DFT results

At the r2SCAN level, CdZnS2 (Cm) (remark: signs depend on the cell's orientation) shows a piezoelectric polarisation per unit strain, e31 of 0.07 C/m2, a piezoelectric polarisation per unit strain, e32 of -0.19 C/m2, a piezoelectric polarisation per unit strain, e33 of 0.10 C/m2 and a piezoelectric polarisation per unit strain, e35 of -0.15 C/m2.
At the r2SCAN+SOC level, negative charge carriers (e⁻) in β-ErLiO₂ shows a S (300 K, doping 1e+18 cm⁻³) of -395 uV/K, a S (300 K, doping 1e+19 cm⁻³) of -205 uV/K and a S (300 K, doping 1e+20 cm⁻³) of -64 uV/K.